Computed values

rhombohedral ZnMnSe2 (R3m, rhombohedral) was studied in r²SCAN, where its effective hole mass parallel to the ab plane equals 1.3 mₑ and its hole effective mass along [001] equals 0.47 mₑ.
cubic BaCu3As3 (Pm-3n, cubic) was studied in r²SCAN, where its shear modulus G equals 16.1 GPa, its Young's modulus equals 44.9 GPa, its Poisson's ratio σ equals 0.40, its density equals 6.19 g/cm³, its K equals 74.3 GPa and its universal elastic anisotropy index equals 0.74.
Within r²SCAN+rVV10, trigonal CsTlTcCl6 (P-31c, trigonal) is found to have an EFG Vzz (Tc) of 0.158 ×10²¹ V/m², an asymmetry parameter of the electric field gradient at Tc of 0.07, a size of the Tc NMR quadrupolar coupling CQ of 0.491 MHz, a highest pure quadrupole resonance frequency of technetium of 0.082 MHz, an EFG Vzz (Cl) of 14.6 ×10²¹ V/m² and an asymmetry parameter of the electric field gradient at Cl of 0.17.
Within r²SCAN, orthorhombic HfTi5Ga6 (Immm, orthorhombic) is found to have a 5d-projected electron count per Hf site in the occupied bands of 3.3, a Hf 5d-band center vs. EF (occupied states) of -2.26 eV, a 3d-projected electron count per Ti site in the occupied bands of 2.9, a Ti 3d-band center vs. EF (occupied states) of -1.46 eV, a 4s-projected electron count per Ga site in the occupied bands of 1.1 and a Ga 4s-band center vs. EF (occupied states) of -6.99 eV.
Within r²SCAN, the 99Ru Mössbauer spectrum of hexagonal ThRu3B2 (P6/mmm, hexagonal) is found to have a Ru isomer shift relative to Ru metal of -0.19 mm/s, a Ru quadrupole interaction eQV_zz of -0.57 mm/s, an EFG Vzz (Ru) of -7.36 ×10²¹ V/m² and an asymmetry parameter of the electric field gradient at Ru of 0.22.
orthorhombic PtSnS3 (Pnma, orthorhombic) was studied in r²SCAN+rVV10, where its C44 equals 23.3 GPa, its C55 equals 28.4 GPa and its C66 equals 46.7 GPa.
Within r²SCAN+rVV10, monoclinic C5H5N3OS (P21/c, monoclinic) is found to have an electron effective mass along a direction 12° from [10−1] of 0.88 mₑ, an electron effective mass at 32° from the normal to the bc plane of 2.0 mₑ and a b-axis electron effective mass of 5.3 mₑ.
Within r²SCAN with spin–orbit coupling, orthorhombic ordered SnTe0.25S0.75 (Pmn21, orthorhombic) is found to have a spin-orbit-induced spin splitting in the valence band of 150 meV and a CB spin splitting of 11 meV.
monoclinic KVOBr4 (C2, monoclinic) was studied in r²SCAN+rVV10, where its size of the V NMR quadrupolar coupling CQ equals 4.59 MHz, its highest pure quadrupole resonance frequency of vanadium equals 0.967 MHz, its EFG Vzz (O) equals -1.42 ×10²¹ V/m², its asymmetry parameter of the electric field gradient at O equals 0.37, its size of the O NMR quadrupolar coupling CQ equals 0.882 MHz and its highest pure quadrupole resonance frequency of oxygen equals 0.258 MHz.
monoclinic KCeGeS4 (P21, monoclinic) was studied in r²SCAN+rVV10 shifted to the HSE06 gap, where its direct-transition absorption onset at α = 1 × 10⁴ cm⁻¹ equals 3.35 eV, its computed absorption onset relative to the band gap equals 0.11 eV, its direct-transition absorption onset at α = 10 × 10⁴ cm⁻¹ equals 5.32 eV, its direct absorption coefficient at 589 nm equals 0.00 per μm and its ideal solar cell efficiency η (thickness L = 0.5 μm, direct absorption) equals 1.1 %.
tetragonal TiPt7Si2 (I4/mmm, tetragonal) was studied in r²SCAN, where its Ti-3d N(EF) per eV per Ti atom equals 0.38, its Pt-5d N(EF) per eV per Pt atom equals 0.17 and its Si-3p N(EF) per eV per Si atom equals 0.18.
U4C2N (R-3m) was studied in r²SCAN, where its reflection dip wavelength λ_dip equals 740 nm and its reflectivity at the dip wavelength equals 41 %.
Within r²SCAN+rVV10, C8H10O4 (P-1) is found to have a me* at 7° from b of 1.9 mₑ, an electron effective mass at 20° from the normal to the bc plane of 5.9 mₑ and an effective mass of electrons at an angle of 9° to the normal of the ab plane of 17 mₑ.
orthorhombic ZrNiPt (Cmcm, orthorhombic) was studied in r²SCAN, where its L* equals 81, its CIE 1976 a* coordinate equals 0.00, its CIELAB b* equals 5 and its chroma in the CIE L*a*b* colour space equals 5.
Within r²SCAN, rhombohedral Pu2Os3Si (R-3m, rhombohedral) is found to have a magnetic moment at the Pu site of 4.61 μ_B and a magnetic moment at the Os site of -0.65 μ_B.
orthorhombic ordered NbW0.75Mo0.25 (Pmmm, orthorhombic) was studied in r²SCAN, where its 4d-projected electron count per Nb site in the occupied bands equals 4.2, its Nb 4d-band center vs. EF (occupied states) equals -2.11 eV, its 5d-projected electron count per W site in the occupied bands equals 4.9, its W 5d-band center vs. EF (occupied states) equals -2.01 eV, its 4d-projected electron count per Mo site in the occupied bands equals 5.3 and its Mo 4d-band center vs. EF (occupied states) equals -1.95 eV.